{"compound": "InCdAgSe3(010) slab", "space_group": "Cm, monoclinic", "method": "RPBE", "remark": "relaxed again to a volume 10% larger than its try's", "E_ads(H) from RPBE [eV]": 0.89}
{"compound": "epsilon-SnCu3(001) slab", "space_group": "Pmmn, orthorhombic", "method": "RPBE", "E_ads(H) from RPBE [eV]": -0.102, "CO adsorption energy (RPBE) [eV]": -0.36, "RPBE adsorption energy difference ΔE_H − ΔE_CO [eV]": 0.25}
{"compound": "Au3La(10-10) slab", "space_group": "P63/mmc, hexagonal", "system": "slab: large", "method": "RPBE", "E_ads(H) from RPBE [eV]": 0.096, "CO adsorption energy (RPBE) [eV]": -0.28, "RPBE adsorption energy difference ΔE_H − ΔE_CO [eV]": 0.38}
{"compound": "CdRuGd2(111) slab", "space_group": "Fm-3m, cubic", "system": "slab: large", "method": "RPBE", "E_ads(H) from RPBE [eV]": -0.71, "CO adsorption energy (RPBE) [eV]": -2.411, "RPBE adsorption energy difference ΔE_H − ΔE_CO [eV]": 1.70}
{"compound": "Zn3Ni4Li(112) slab", "space_group": "Pmmm, orthorhombic", "method": "RPBE", "remark": "relaxed again to an a axis 15% longer than its try's", "E_ads(H) from RPBE [eV]": -0.67}
{"compound": "Cr4CaC4(100) slab", "space_group": "I4/m, tetragonal", "method": "RPBE", "E_ads(H) from RPBE [eV]": -0.57}
{"compound": "Ru2O5", "space_group": "C2/c", "system": "(100) surface, slab: large", "method": "RPBE", "E_ads(H) from RPBE [eV]": -1.24, "CH3 adsorption energy (RPBE) [eV]": -0.17, "RPBE adsorption energy difference ΔE_H − ΔE_CH3 [eV]": -1.07}
{"compound": "Sb5Se8(100) slab", "space_group": "F-43m, cubic", "method": "RPBE", "E_ads(H) from RPBE [eV]": -0.124, "CO adsorption energy (RPBE) [eV]": -0.02, "RPBE adsorption energy difference ΔE_H − ΔE_CO [eV]": -0.11}
{"compound": "ZnCr2O4", "space_group": "Fd-3m", "system": "(100) surface", "method": "RPBE", "E_ads(H) from RPBE [eV]": -0.43, "E_ads(Cl) from RPBE [eV]": -1.50, "DFT-RPBE ΔΔE_ads(H − Cl) [eV]": 1.07}
{"compound": "Sn4Cu4Pr3(011) slab", "space_group": "Immm, orthorhombic", "method": "RPBE", "E_ads(H) from RPBE [eV]": -0.049}
{"compound": "ordered Mg1.5Zn0.5Au3", "space_group": "P21/m, monoclinic", "method": "RPBE", "E_ads(H) from RPBE [eV]": 0.17}
{"compound": "Cu2GeTeS2", "space_group": "Imm2", "system": "(010) surface", "method": "RPBE", "remark": "relaxed again to a volume 9% larger than its try's", "E_ads(H) from RPBE [eV]": 0.17}
{"compound": "Sn3Rh(100) slab", "space_group": "Cmce, orthorhombic", "method": "RPBE", "E_ads(H) from RPBE [eV]": 0.31}
{"compound": "W7Ti", "space_group": "P4/mmm, tetragonal", "method": "RPBE", "E_ads(H) from RPBE [eV]": -0.81, "OH adsorption energy (RPBE) [eV]": -1.328, "RPBE adsorption energy difference ΔE_H − ΔE_OH [eV]": 0.52}
{"compound": "NbHfC2(10-14) slab", "space_group": "R-3m, rhombohedral", "method": "RPBE", "E_ads(H) from RPBE [eV]": 0.05}
{"compound": "CdMg2TeSe2(110) slab", "space_group": "Cmc21, orthorhombic", "method": "RPBE", "E_ads(H) from RPBE [eV]": 1.51}
{"compound": "Li2Cu3Si", "space_group": "R-3m", "system": "(0001) surface, slab: large", "method": "RPBE", "E_ads(H) from RPBE [eV]": -0.251}
{"compound": "PtScGe(101) slab", "space_group": "Pnma, orthorhombic", "method": "RPBE", "E_ads(H) from RPBE [eV]": -0.27, "E_ads(S) from RPBE [eV]": -1.69, "DFT-RPBE ΔΔE_ads(H − S) [eV]": 1.43}
{"compound": "CdAgSb", "space_group": "F-43m, cubic", "method": "RPBE", "E_ads(H) from RPBE [eV]": 0.39, "OOH adsorption energy (RPBE) [eV]": 3.542, "RPBE adsorption energy difference ΔE_H − ΔE_OOH [eV]": -3.16}
{"compound": "Ga6Fe6Li(010) slab", "space_group": "Immm, orthorhombic", "method": "RPBE", "E_ads(H) from RPBE [eV]": -0.72, "E_ads(N) from RPBE [eV]": -0.62, "DFT-RPBE ΔΔE_ads(H − N) [eV]": -0.09}
{"compound": "Co2Fe2Ge(01-15) slab", "space_group": "R-3m, rhombohedral", "method": "RPBE", "E_ads(H) from RPBE [eV]": -0.51, "CH3 adsorption energy (RPBE) [eV]": 0.70, "RPBE adsorption energy difference ΔE_H − ΔE_CH3 [eV]": -1.21}
{"compound": "In2Co(011) slab", "space_group": "Fddd, orthorhombic", "method": "RPBE", "E_ads(H) from RPBE [eV]": -0.06, "E_ads(S) from RPBE [eV]": -0.863, "DFT-RPBE ΔΔE_ads(H − S) [eV]": 0.80}
{"compound": "MoYC2(101) slab", "space_group": "Pnma, orthorhombic", "system": "slab: large", "method": "RPBE", "E_ads(H) from RPBE [eV]": -0.99}
{"compound": "Zn11Ca", "space_group": "I41/amd, tetragonal", "method": "RPBE", "remark": "relaxed again to a volume 9% larger than its try's", "E_ads(H) from RPBE [eV]": 0.044, "CO adsorption energy (RPBE) [eV]": -0.35, "RPBE adsorption energy difference ΔE_H − ΔE_CO [eV]": 0.39}
{"compound": "ordered Hg0.5Cd0.5Te(11-20) slab", "space_group": "R3m, rhombohedral", "method": "RPBE", "remark": "relaxed again to a volume 10% larger than its try's", "E_ads(H) from RPBE [eV]": 1.11}
{"compound": "Ag2Al13", "space_group": "P-1", "system": "(-113) surface", "method": "RPBE", "E_ads(H) from RPBE [eV]": 0.27}
{"compound": "Ni3Fe2(105) slab", "space_group": "I4/mmm, tetragonal", "system": "slab: large", "method": "RPBE", "E_ads(H) from RPBE [eV]": -0.475}
{"compound": "Sn3AuBa(112) slab", "space_group": "I4mm, tetragonal", "method": "RPBE", "E_ads(H) from RPBE [eV]": 0.29, "OH adsorption energy (RPBE) [eV]": -0.24, "RPBE adsorption energy difference ΔE_H − ΔE_OH [eV]": 0.53}
{"compound": "Ag3Mn2(121) slab", "space_group": "P4/m, tetragonal", "system": "slab: large", "method": "RPBE", "E_ads(H) from RPBE [eV]": -0.30, "E_ads(Cl) from RPBE [eV]": -1.48, "DFT-RPBE ΔΔE_ads(H − Cl) [eV]": 1.18}
{"compound": "Hf3Se(010) slab", "space_group": "Cmcm, orthorhombic", "method": "RPBE", "E_ads(H) from RPBE [eV]": -1.05}
{"compound": "HfTa2N", "space_group": "P4/nmm", "system": "(110) surface, slab: large", "method": "RPBE", "E_ads(H) from RPBE [eV]": -0.96, "E_ads(N) from RPBE [eV]": -3.02, "DFT-RPBE ΔΔE_ads(H − N) [eV]": 2.07}
{"compound": "Pd7Au5", "space_group": "C2/m", "system": "(001) surface, slab: large", "method": "RPBE", "E_ads(H) from RPBE [eV]": -0.51, "OOH adsorption energy (RPBE) [eV]": 3.972, "RPBE adsorption energy difference ΔE_H − ΔE_OOH [eV]": -4.48}